Simulation summary

| crystal | symmetry | case | method | remark | result |
|---|---|---|---|---|---|
| W2N3 | P63/mmc | - | r²SCAN+D3(BJ) | - | DOS within ~0.4 eV of E_F 0.353 states/eV per atom |
| CaLaPt4 | F-43m | Au substituting for Pt, 1 in 16 | GGA-PBEsol | - | DOS within ~0.4 eV of E_F 0.547 states/eV per atom |
| Sc6Y2O | Fm-3m | - | r²SCAN | - | DOS within ~0.4 eV of E_F 1.452 states/eV per atom |
| AlV8Nb3 | P3m1 | - | HISS | - | DOS within ~0.4 eV of E_F 0.765 states/eV per atom |
| In3AsSb2 | Cm | neutral As on the Sb site (next to 5 In and 1 Sb), 24-site supercell | vdW-DF2 | - | DOS within ~0.4 eV of E_F 0.369 states/eV per atom |
| Ir5Ge7 | I4mm | neutral Ir on the Ge site (5-fold site), 36-site supercell | rev-vdW-DF2 | - | DOS within ~0.4 eV of E_F 0.455 states/eV per atom |
| La2Pt2Ga3Ge3 | C2 | - | WC | - | DOS within ~0.4 eV of E_F 0.305 states/eV per atom |
| In3CuPd12 | P4/mmm | Ag-on-Pd substitution (site 1 of 5), 1-in-24 replacement | HSE | - | DOS within ~0.4 eV of E_F 0.477 states/eV per atom |
| RhY2Mg | P4/mmm | Ca-on-Mg substitution, 1-in-8 replacement | r²SCAN | - | DOS within ~0.4 eV of E_F 0.722 states/eV per atom |
| W3NbSe5Te3 | P3m1 | P-on-Se substitution (site 3 of 5), 1-in-15 replacement | HSE | - | DOS within ~0.4 eV of E_F 0.294 states/eV per atom |
| Ca2MgZn3 | P63/mmc | Cu substituting for Mg, 1 in 6 | SG4 | - | DOS within ~0.4 eV of E_F 0.538 states/eV per atom |
| Al4Co3Rh | P4/mmm | neutral Co vacancy (site 1 of 2), 32-site supercell | r²SCAN | doubtful: the cells may be in different spin or electronic states, so their differences needn't come from the stated change | DOS within ~0.4 eV of E_F 0.317 states/eV per atom; total magnetic moment per cell 3.175 μB |